First-principles data

single Pd atom adsorbed on the bare (-111) surface of monoclinic HfO2, prior to any reaction with the substrate | DFT (PBEsol) (remark: the same calculation in r2SCAN+rVV10 missed its lab check) | binding energy against the free atom (positive if bound): 2.31 eV
Cd–La pair (neutral atoms, isolated), lowest-energy electronic solution found, head-on encounter, energy as ECM | scalar-relativistic Hartree-Fock (remark: not checked against measurements) | distance of closest approach (at 1 eV): 2.677 Å | distance of closest approach (at 3 eV): 2.349 Å | distance of closest approach (at 10 eV): 1.956 Å | distance of closest approach (at 30 eV): 1.600 Å | distance of closest approach (at 100 eV): 1.259 Å | distance of closest approach (at 300 eV): 0.997 Å
α-quartz silica, oxygen–phosphorus complex (O_i–P_Si), charge 0, spin 1/2, about C2 symmetry, nucleus: Si with 4 O at 1.61 to 1.62 Å, 3.2 Å from the atom with the most spin, mean of 2 alike | HSE06 hybrid DFT (remark: the isotropic part lacks core polarization) | principal ²⁹Si hyperfine value (smallest in size): 3.88 MHz | principal ²⁹Si hyperfine value (middle in size): 4.94 MHz | principal ²⁹Si hyperfine value (largest in size): 5.53 MHz
antipolar Pbca-Hf0.5Zr0.5O2 with 3.12% of the host cations replaced by calcium and 1.56% of the oxygen sites left vacant to compensate, coherent with the (111) plane of the polar phase at +1% biaxial strain, in its own most stable orientation, one SQS supercell (Zr16Hf15CaO63) | r2SCAN meta-GGA (remark: not checked against measurements) | energy relative to the polar Pca21 film: -5.9 meV per formula unit
N site occupied by O in a stack of amorphous SiO2 between two TaN(001) contacts with an extra 4.0 O per nm², in the electrode, 3.5 Å from interface 2, coordinated by 6 Ta, 8.0×10¹³ cm⁻² | HSE06 hybrid DFT (remark: one site in one model; the defect moves or rebonds away from this site; not checked against measurements) | formation energy at the electrode's Fermi level (against O2 molecules and N2 molecules): -1.16 eV
the gas-phase reaction TaF4(NEtMe) → TaF3(NEtMe) + F | ωB97M(2)//PBE0-D3(BJ) | bond dissociation enthalpy at 298 K: 585.2 kJ/mol
a-Al2O3/a-InGa3Zn2O8 stack, added Cl atom (bonded to 1 Zn at 2.36 Å, 1 Al at 2.52 Å and 1 Ga at 2.52 Å; 0.8 Å into the amorphous InGa3Zn2O8 from the interface) at an O vacancy with added Cl (charge +1; 0.8 Å into the amorphous InGa3Zn2O8 from the interface) in a stack | HSE06 hybrid DFT (remark: one small model of the interface) | intrinsic-atomic-orbital (IAO) charge of Cl (ground state): -0.31 e
C in place of one Ru atom in the top plane of the Ru(0001) surface, C relaxes off the site | r2SCAN+rVV10 on rescaled rev-vdW-DF2 geometries (remark: the same calculation in rev-vdW-DF2 missed its lab check on pure metals; metastable, as the impurity lies lower away from the site) | substitution energy (C taken from gaseous CH4 minus 2 H2, Ru returned to solid Ru): 3.30 eV | segregation energy (from the like site 4.2 Å deep, negative if this site is favored): -1.47 eV
a-Si3N4 with 4.3 NH2/nm² and 4.3 NH/nm², reaction N-H* + Hf(MeCp)2Me(OMe) → N-Hf(MeCp)2(OMe)* + CH4 (Hf(MeCp)2Me(OMe) = methoxo(methyl)bis(methylcyclopentadienyl)hafnium) at a full inhibitor layer of acetylacetone (enol) (bound by Hacac + NH2* → C5H7O2* + NH3; 3.4 per nm²), surface cell area 1.16 nm², p = 10 Pa | transition-state theory on HSE06-D3(BJ)//r2SCAN+rVV10 (remark: not checked against measurements; from a constrained structure, not a true saddle; its edge-sharing tetrahedra may be unusually reactive; one patch of a glass that a learned potential made; the final products' energy is unknown; the slab has a lower form; with estimated vibrations) | log10 of the net rate per site in s⁻¹, ignoring competing reactions (150 °C): -90.3 | log10 of the net rate per site in s⁻¹, ignoring competing reactions (250 °C): -73.9 | log10 of the net rate per site in s⁻¹, ignoring competing reactions (350 °C): -62.8
Si–N bond cleavage in the silicon nitride cluster model Si(NH2)2(OH)-NHSiH3 by two HF molecules in aqueous solution, associative mechanism, 3 additional explicit waters, preformed etchant complex at 1 mol/L | ωB97M-V/C-PCM//B3LYP-D4 (remark: this method missed its lab check) | Gibbs energy of the reactant complex relative to the separated reactants (25 °C): -12.2 kJ/mol | Gibbs energy of the first transition state relative to the separated reactants (Si-F forms, 25 °C): 9.3 kJ/mol | Gibbs energy of the first intermediate relative to the separated reactants (adduct, 25 °C): -38.4 kJ/mol | Gibbs energy of the second transition state relative to the separated reactants (3 H transfers, 25 °C): -20.8 kJ/mol | Gibbs energy of the second intermediate relative to the separated reactants (adduct, 25 °C): -65.2 kJ/mol | Gibbs energy of the third transition state relative to the separated reactants (Si-F forms, 25 °C): -35.8 kJ/mol
SiClI(ads) → SiI(ads) + Cl(ads) on NiSi(111) with mixed Ni/Si termination | RPBE//rev-vdW-DF2 (remark: not checked against measurements; the surface itself rearranges; a bond is so stretched that an adsorbate may be little more than its pieces) | reaction energy (each species adsorbed separately): -0.91 eV
N-for-O substitution in amorphous In-Ga oxide with 1 In to every 1 Ga, O site, originally CN = 4 with r(Ga–O) = 1.98, 2.04 Å and r(In–O) = 2.16, 2.54 Å | HISS (remark: a learned potential made the glass; not checked against measurements, and a related check on crystals missed; one site in one model) | transition level below conduction band (+1/-1): 1.28 eV | transition level above valence band (+1/-1): 2.22 eV